Calculated properties

formula & system & functional & remark & segregation energy from the ninth atomic layer to the second atomic layer, negative if favorable [eV] \\
\hline
clean Si(001)-2×1, calculated in a cell of four dimers & neutral C atom on Si's site, 1.18 nm² cell & rev-vdW-DF2//r2SCAN+rVV10 & r2SCAN+rVV10 missed its lab check & -0.19 \\